Simulation summary

At the LAK ΔSCF on r²SCAN geometries level, a Zn atom (neighbours O at 1.94, 1.94, 1.95 and 1.98 Å; nearest metal Zn at 3.03 Å; 2.07 Å from the defect) at an O vacancy (charge +2; the missing O was bonded to 1 In, 1 Ga and 1 Zn; nearest metals In at 1.7 Å, Zn at 2.1 Å, Zn at 3.0 Å, Ga at 3.1 Å and Ga at 3.4 Å) in a-InGaZnO4 (remark: not checked against measurements; a learned potential made the glass; includes a lasting rearrangement of the glass; without the cell's charged background, about 0.2 eV higher per unit of positive charge) shows a Zn 2p binding energy relative to the average for zinc in the defect-free film of -0.79 eV. At the r²SCAN+rVV10 level, a free-standing (001) slab of polar orthorhombic (Pca21) Hf0.5Zr0.5O2 with 6 cation layers (H2O coverage of 2 per 26 Å² on each side, polar axis along [001], Hf and Zr on alternating planes, faces identified by the as-cut polarization) (remark: not checked against measurements; the film left that phase as it relaxed, and what it became depends on the search) shows a surface excess stress per side of the slab, parallel to the 5.04 Å cell axis (negative if compressive) of -8.90 N/m, a surface excess stress per side of the slab, at right angles to the 5.04 Å cell axis (negative if compressive) of -6.07 N/m and an absolute off-diagonal in-plane component of the excess stress tensor per face, with one axis along the 5.04 Å cell edge of 0.02 N/m. At the LAK ΔSCF on r²SCAN geometries level, an Al atom (bonded to 4 O at 1.74 to 1.90 Å and 1 Ru at 3.08 Å; 2.4 Å into the amorphous Al2O3 from the electrode's outer plane) in a stack of Al2O3 (amorphous) between the (0001) faces of two ruthenium electrodes (remark: atoms' shifts narrowly missed their lab check; one small model of the interface; the stack has a lower, rebuilt form; the oxide's binding energies are probably too high) shows an Al 2p CEBE (zero at EF, scale calibrated to one measured line) of 74.05 eV. According to r2SCAN, V_O containing one H in a-Ga2O3 (total charge 0, r(Ga–H) = 1.56 Å, r(H···O) = 2.79 Å to the nearest O) (remark: a learned potential made the glass) has a Bader charge of the hydrogen atom of -0.42 e. According to r²SCAN on HSE06 geometries, a N-site vacancy in alpha-gallium nitride (charge 0, spin 1/2, about Cs symmetry, nucleus: Ga with 4 N at 1.94 to 1.95 Å, 5.57 Å from the atom with the most spin, mean of 4 alike) has a spin-up minus spin-down electron count in the atom's Voronoi cell of 0.006 electrons. At the ωB97X-D3(BJ) level, gaseous PbMe2⁺ (doublet, cation of: dimethyllead) shows a net Hirshfeld charge on the Pb atom of 0.85 e, a net Hirshfeld charge of each methyl (CH3) ligand of 0.07 e, a net Hirshfeld spin population at the Pb site of 0.52 and a Hirshfeld spin population of each methyl group bound to the central atom of 0.24. According to r²SCAN+rVV10, polar o-Hf0.25Zr0.75O2 with 12.5% of the cations replaced by Gd and 3.12% of the O sites left vacant as compensation (zero stress, one Zr21Hf7Gd4O62 special quasirandom structure (SQS)) (remark: the polar phase is strongly distorted; a more distorted form of the stress-free polar phase is lower) has an average dynamical charge of Gd, Born (transverse) of 4.05 e, an average dynamical charge of Zr, Born (transverse) of 5.32 e, an average dynamical charge of Hf, Born (transverse) of 5.17 e and an average dynamical charge of O, Born (transverse) of -2.65 e. According to transition-state theory on rev-vdW-DF2//r²SCAN+rVV10, the reaction HfCp(NMe2)3 → C11H22HfN3* + H* (by C-H scission; HfCp(NMe2)3 = (cyclopentadienyl)tris(dimethylamido)hafnium) at a full inhibitor layer of ethanol (bound by EtOH → C2H5O* + ½ H2; 6.7 per nm²), less one molecule per cell, on bare W(110) (1.48 nm² cell, gas at 10 Pa) (remark: not checked against measurements; the inhibitors move aside, over an unknown barrier; the reference layer relaxed to a lower form; with estimated vibrations) has a log10 γ (γ = reaction probability per collision) at 250 °C of -27.4. According to rev-vdW-DF2, an adsorbate layer of CHC on CoSi2(111) with Si termination (supercell area of 1.12 nm²) (remark: not checked against measurements; the surface itself rearranges; lies above a mixture of thinner and denser layers in rev-vdW-DF2) has an E_f per adsorbate at 10.8 nm⁻² (average, referenced to CH4(g) and H2(g)) of 3.84 eV. According to HISS, the nitrogen-on-oxygen substitutional defect in amorphous indium-gallium-zinc oxide (In:Ga:Zn molar ratio of 5:1:3) (oxygen position formerly bound to gallium (1.79 Å), zinc (1.88 Å) and indium (2.10 Å)) (remark: a learned potential made the glass; not checked against measurements, and a related check on crystals missed; a single hole may be bound too weakly; one site in one model) has an effective Hubbard correlation energy U of the defect of 0.34 eV. At the r2SCAN level, a substitutional Fe impurity at the C site in 4H-silicon carbide (Wyckoff 2a site, 4-fold coordinated by Si, mean neighbour distance 1.89 Å) shows a nearest-neighbor Fe-Si distance (charge state 0) of 2.04 Å, an off-center displacement of Fe (charge state 0) of 1.11 Å, a nearest-neighbor Fe-C distance (charge state -2) of 2.07 Å and an off-center displacement of Fe (charge state -2) of 1.71 Å. According to r2SCAN, N-doped amorphous In-Zn-O (one N_O, In:Zn = 1:1) (EF = EC, referenced to ½N2 and ½O2, O site with neighbors Zn (1.93 Å), Zn (1.95 Å), In (2.05 Å) and Zn (2.18 Å) in the pristine host) (remark: a learned potential made the glass; not checked against measurements, and a related check on crystals missed; one site in one model; in a larger cell the conduction band may take its electrons) has a defect formation energy E^f[X^q] for q = -1 of 4.51 eV. According to transition-state theory on rev-vdW-DF2//r²SCAN+rVV10, the reaction O-H* + Ru(EtCp)2 → O-Ru(EtCp)* + EtCpH (Ru(EtCp)2 = bis(ethylcyclopentadienyl)ruthenium) at a full inhibitor layer of (dimethylamino)trimethylsilane (bound by SiMe3(NMe2) + H* → SiC3H9* + C2H7N; 2.7 per nm²) on a-Al2O3 slab with 7.2 surface OH per nm² (1.11 nm² surface unit cell, gas-phase pressure of 10 Pa) (remark: not checked against measurements; a higher saddle may lie on the way; from a constrained structure, not a true saddle; one patch of a glass that a learned potential made; the slab has a lower form; with estimated vibrations) has an Arrhenius activation energy of the surface reaction starting from the adsorbed state at 250 °C of 3.61 eV, a log k (base 10, k in s⁻¹) for the surface reaction from the adsorbed state at 250 °C of -22.9 and a log10 γ (γ = reaction probability per collision) at 250 °C of -35.4. At the HSE06 on r²SCAN+rVV10 geometries level, rutile TiO2 with 2 Al for Ti and 1 O vacancy in 16 formula units (one quasi-random cell, stress-free) (remark: not checked against measurements) shows an energy relative to 0.875 rutile TiO2 + 0.063 corundum Al2O3 of 95.1 meV per formula unit. According to rev-vdW-DF2, solid Ga(C4H10NO)(Me)2 (C4H10NO has SMILES CNCCC[O-]) (molecular solid, space group P21, 2 formula units in the primitive cell) has a density of 1.430 g cm⁻³ and a length of the unique-axis lattice vector of 7.126 Å. According to LDA, perovskite BaTiO3 ((110) film at 0% biaxial strain, space group R3m, pseudocubic axes a ≤ b, single domain at 0 K and fixed strain) (remark: the same calculation in r2SCAN+rVV10 missed its lab check; the cell is polar, so this may be a frozen ferroelectric's response) has a mean zero-frequency dielectric permittivity ε(0) of 85.9, a static out-of-plane permittivity of 68.4, a static relative permittivity along the a axis of 85.3, a static dielectric constant along b of 85.3 and a static dielectric constant along c of 87.1. According to LDA, monoclinic (P21/c) HfO2 with Al on 12.5% of the cation sites and compensating vacancies on 3.12% of the O sites, with the dopants filling adjacent cation planes in turn, normal to the polar phase's c axis (stress-free, Hf28Al4O62 cell) (remark: not checked against measurements) has an energy referenced to the polar Pca21 structure of -25.0 meV per formula unit. According to a collision-limit estimate on PBE0-D3(BJ), the gas-phase reaction AsMe2(NiPr2) → AsMe2 + NiPr2 (remark: not checked against measurements) has an upper bound on log10(k∞/s⁻¹) at 200 °C of -4.1, an upper bound on log10(k∞/s⁻¹) at 300 °C of 0.1 and an upper bound on log10(k∞/s⁻¹) at 400 °C of 3.0. According to r²SCAN on r²SCAN+rVV10 geometries, the reaction Hf-O + H2 → Hf-H + H-O of one molecule with one Hf-O bond in HfO2 (amorphous) (single reaction site picked for a low TS: breaking bond 1.92 Å, first shell of attacked Hf 7 O, first shell of leaving O 2 Hf, angle at leaving atom 113°) (remark: the same calculation in r2SCAN+rVV10 missed its lab check on reaction energies; a learned potential made the glass; other bonds change too; the search is unsure in glasses with a metal; the attacked bond doesn't fully break) has a net reaction energy E_rxn (reference: molecule in vacuum and empty glass matrix, negative values favorable) of 0.41 eV. At the LDA on r²SCAN geometries level, glide on (111) with slip vector 1/2[1-10] in cubic zinc telluride (ZnTe) [F-43m, No. 216] (on the shuffle plane, slip plane stretched equibiaxially by 2%) (remark: not checked against measurements) shows an unstable stacking energy, atoms relaxed laterally as well as along the fault normal of 699 mJ/m². According to r²SCAN molecular dynamics, one impact of a neutral 15 eV Ar atom on uncovered Cu(111) substrate (incident along the normal, aimed at a point 0.1 Å from the middle of the widest gap between the top atoms, on a line that passes 1.36 Å from Cu at the top and 1.47 Å from Cu at the top, slab at 0 K) (remark: one trajectory, not a mean) has a maximum depth reached by the incident Ar (zero at the highest slab atom, positive into the slab) of -0.67 Å, a projectile–Cu d_min over the whole run of 1.74 Å and a maximum Cu recoil energy in the slab of 3.07 eV. According to r²SCAN+rVV10, the band of the bend of CH bonded to two C and Ru (mixed with the C-C stretch of CH bonded to two C and Ru; wag of CH2 bonded to two C; the 2nd highest in wavenumber of 5 such; one mode per cell) at the reacting site after the step O-H* + Ru(EtCp)(dmpd) → O-Ru(EtCp)* + Hdmpd (dmpd = 2,4-dimethylpentadienyl) on (101)-oriented alpha-cristobalite SiO2 with 4.9 Q3 Si-OH surface sites per nm² (1.6 nm² surface cell) (remark: not checked against measurements; the product may have lower forms) has an absolute IR intensity A per cell (E-field perpendicular to the surface) of 2.9 km/mol. According to r2SCAN, an ordered alloy formed by replacing 1 out of every 8 N atoms with C in aluminum nitride (AlN) [P6_3mc, No. 186] (wurtzite structure, neutral Al8N7C cell of symmetry Cm, in shear on (10-10) along [-12-10], other stresses relaxed) (remark: not checked against measurements; the cell distorts with no load, and only one orientation of that was followed; earlier instabilities weren't tested) has an ideal shear strength τ_max (first peak of true stress vs. strain) of 17.2 GPa, an engineering shear strain γ at the ideal shear strength of 21 % and a solute-induced relative change in the ideal shear strength (ISS) of the host of -13.5 %. At the r²SCAN+rVV10 level, the etch step (*Ge)(*GeH)(*Si)Si(OH) + H2O(g) + H2O(g) → (*Ge)(*GeH)Si(OH)2 + *SiH + H2O(g) (H2O breaking the Si-Si back bond, with a second H2O as the proton's relay) on OH/H-terminated Si0.5Ge0.5(100) (OH on Si and H on Ge in each dimer, alternating sides of the row) (attack on the 2.36 Å bond of Si, initial distances to O, Si, Ge and Ge of 1.66, 2.36, 2.40 and 2.47 Å respectively, 1.22 nm² slab cell) (remark: one random arrangement of the alloy) shows a Si–O distance of the newly created bond at the product geometry of 1.65 Å and a Si–H distance of the newly created bond at the product geometry of 1.49 Å. According to ωB97M-V/SMD//B3LYP-D4, aqueous-phase scission of the tin–oxygen bond in Sn(OH)3-OSn(OH)3 (a molecular model for SnO2) by NH3 (explicit solvation by 3 further H2O, 1 mol dm⁻³ etchant, mechanism in which the metal first coordinates the new ligand) (remark: this method missed its lab check; includes the metal's uptake of water; the metal may hold too few waters; forms with a further bridge, which can be much lower, were left out) has an electronic energy of the reactant complex relative to the isolated reactants of -185.0 kJ mol⁻¹, an electronic energy of the first transition state (Sn-N bond formation) relative to the separated reactants of -137.2 kJ mol⁻¹, an electronic energy of the uncleaved intermediate with a new non-water group attached to the metal, relative to the sum of the isolated reactant energies of -203.6 kJ mol⁻¹, a ΔE_elec of the Sn–O bond-breaking transition state TS2 vs. separated reactants of -153.1 kJ mol⁻¹ and an electronic energy ΔE of the product complex referenced to the free reactants of -157.3 kJ mol⁻¹. According to scalar-relativistic r²SCAN, an isolated pair of neutral I and Ba atoms (lowest electronic state found, positive if the Ba end is positive) has a μ(R = 2.4 Å) of 3.33 D and a μ(R = 2.6 Å) of 3.79 D. At the r2SCAN level, a H interstitial adjacent to a Sb substitutional in diamond-cubic germanium (at the measured lattice, charge 0, C3v symmetry, local vibrational mode: the 2nd highest of 2, a bend or wag of H across its bond to Ge, 2-fold degenerate) (remark: the cell may be too small) shows a Δω_harm (H→D at the defect) of -219.5 1/cm and a harmonic H/D frequency ratio with the defect's H replaced by D of 1.410. At the LAK on r²SCAN geometries level, an O atom (bonded to 1 Ga and 3 Zn; 3.87 Å from the defect) at interstitial H (charge -1; as H on metal; nearest metals Zn at 1.6 Å, Zn at 1.7 Å, Zn at 2.9 Å, Ga at 3.2 Å and In at 3.5 Å) in amorphous multicomponent oxide with In, Ga and Zn cations in a mole ratio of 1:1:4 (remark: such values missed their lab check; a learned potential made the glass; usually not the lowest form at this charge; includes a lasting rearrangement of the glass) shows a C_Q(¹⁷O) of -2.18 MHz. According to r²SCAN+rVV10, AlCl3 on mixed F/NH-terminated β-Si3N4(0001), 6.0 F and 6.0 NH per nm² (molecular adsorbate, areal density 0.67 nm⁻²) has a deformation energy of the substrate of 0.18 eV, a distortion energy of the adsorbate, E_dist,ads of 0.21 eV, an adsorbate-slab interaction energy, excluding deformation energies of -1.47 eV, an adsorption energy contribution from nonlocal vdW correlation of -0.31 eV, a ΔZPVE upon adsorption of 0.03 eV and a highest normal-mode wavenumber of the adsorbate in the harmonic approximation of 587 1/cm. At the binary-encounter-Bethe (BEB) theory on Hartree-Fock orbitals with an ωB97M-V threshold level, gaseous TiH2 (name: titanium dihydride) (remark: not checked against measurements; Hartree-Fock's electronic state may differ from DFT's) shows an electron-impact total ionization cross section (TICS) at 50 eV of 5.43 Å², an electron-impact total ionization cross section (TICS) at 70 eV of 5.43 Å², an electron-impact total ionization cross section (TICS) at 100 eV of 5.11 Å², an electron-impact total ionization cross section (TICS) at 200 eV of 3.95 Å², an electron-impact total ionization cross section (TICS) at 500 eV of 2.31 Å² and an electron-impact total ionization cross section (TICS) at 1000 eV of 1.40 Å². At the r2SCAN level, an O atom (bonded to 3 In and 1 Zn; 2.69 Å from the defect) at an O vacancy holding two H (charge 0; as two H on metals; the missing O was bonded to 3 In and 1 Zn; nearest metals In at 2.1 Å, In at 2.1 Å, In at 2.1 Å, In at 3.3 Å and In at 3.8 Å) in amorphous multicomponent oxide with In, Ga and Zn cations in a mole ratio of 4:1:1 (remark: such values missed their lab check; a learned potential made the glass; includes a lasting rearrangement of the glass) shows a C_Q(¹⁷O) of 2.19 MHz and a quadrupole asymmetry parameter η of 0.84. According to r²SCAN+rVV10 with PBEsol's Born charges and ε∞, rutile TiO2 with 1 Mg for Ti and 1 O vacancy in 8 formula units (lowest arrangement found, (001) film at -2% biaxial strain, space group Cm, the ideal rutile cell's axes a ≤ b, single domain at 0 K and fixed strain) (remark: this method missed its lab check; the cell is polar, so this may be a frozen ferroelectric's response; r2SCAN+rVV10 missed a lab check of how strain shifts anatase's soft mode; undoped rutile TiO2 comes out much too soft) has an out-of-plane induced polarization at 1 MV/cm (softer sense) of 7.15 μC/cm² and a dielectric energy storage density under 1 MV/cm perpendicular to the film for the softer field sign of 3.48 J/cm³.